beta-gallium sesquioxide in C2/m, La dopant on a Ga site (LaGa), 1 × 10²⁰ charge-neutral defects per cm³ on octahedral gallium sites, a axis longest and b axis shortest by PBEsol (partly with r2SCAN force constants) + T-matrix and Boltzmann transport (remark: the same calculation in r2SCAN missed its lab check) → κL along a at 300 K 8.93 W/m-K, κL along b at 300 K 14.8 W/m-K, κph (⊥ ab, T = 300 K) 11.0 W/m-K
4H-carborundum, Te dopant on a C site (TeC), 4H polytype, C(k) site, charge state 0, orientation-averaged by PBEsol (partly with r2SCAN force constants) + T-matrix and Boltzmann transport (remark: the same calculation in r2SCAN missed its lab check; rough, as it's largely extrapolated to long waves; from a small supercell, whose images affect the defect strongly) → lattice part of the thermal conductivity at 300 K with 1 × 10²¹ defects per cm³ 38.5 W/m-K